| Crystal | System | Theory | Remark | Quadrupole coupling C_Q of ⁷¹Ga [MHz] |
|---|---|---|---|---|
| amorphous InGaZnO4 of low density (5.53 g/cm³) | Ga atom (bonded to 5 O; 2.85 Å from the defect) at interstitial H (charge -1; as a hydroxyl; nearest metals Zn at 2.6 Å, In at 2.8 Å, Ga at 2.9 Å, Ga at 2.9 Å and In at 3.1 Å) | HSE06 on r2SCAN geometries | such values missed their lab check; a learned potential made the glass; it may ionize in a larger cell; metals trap two of the electrons, and in HSE06 such forms are almost never as stable as charge +1 | -16.6 |
| amorphous indium gallium zinc oxide with an atomic ratio of In:Ga:Zn = 4:1:1 | Ga atom (bonded to 4 O; 2.88 Å from the defect) at interstitial H (charge -1; as H on metal; nearest metals Zn at 1.8 Å, In at 1.8 Å, In at 2.8 Å, Ga at 2.9 Å and In at 3.0 Å) | LAK on r2SCAN geometries | such values missed their lab check; a learned potential made the glass; usually not the lowest form at this charge | 14.7 |